DFT results

Compound & Space group & System & Method & Remark & Isotropic ⁶⁹Ga hyperfine coupling a [MHz] & Axial ⁶⁹Ga hyperfine coupling b (A∥ = a + 2b) [MHz] \\
\hline
beta-Ga2O3 & C2/m & Ti on Ga's site next to interstitial H, charge +1, spin 1/2, on the Ga site with 6 O at a mean 2.00 Å, about C1 symmetry, nucleus: Ga with 4 O at 1.83 to 1.88 Å, 3.46 Å from the atom with the most spin & PBEsol on HSE06 geometries & rough, as it's sensitive to the k-mesh; the isotropic part lacks core polarization & 16.3 & 0.48 \\
hexagonal gallium nitride & - & Mn atom occupying a Ga lattice site adjacent to a Li interstitial, charge +1, spin 2, about C1 symmetry, nucleus: Ga with 4 N at 1.89 to 2.01 Å and 1 Li at 2.33 Å, 3.4 Å from the atom with the most spin & PBEsol on HSE06 geometries & the isotropic part lacks core polarization & 24.1 & 1.19 \\